Simulation summary

Formula	Symmetry	Theory	Remark	Energy of mixing from Sr4SbBr5 and Ba4SbBr5 in the C2/m structure [meV/atom]
Sr$_{2}$Ba$_{2}$SbBr$_{5}$	Immm	DFT-HSE06	doubtful: it includes the strain energy of another functional's geometry	-14.23
Sr$_{3}$BaSbBr$_{5}$	Imm2	DFT-PBEsol	doubtful: the cell and its end members may not have kept one structure	-10.69